Ge(HO2)3(OH)3²⁻ ion in water solution, octahedral, singlet, ligand bound by 3 O, protonated at O ×3; ligand, in any protonation state: peroxide
functional: ωB97M-V/SMD//B3LYP-D4 with no outer waters
lowest Wiberg bond order from Ge to the ligand's O: 0.47
highest Wiberg bond order from Ge to the ligand's O: 0.53
smallest Wiberg bond order among the Ge–OH bonds: 0.56
highest Wiberg bond index (WBI) between Ge and a hydroxide ligand: 0.60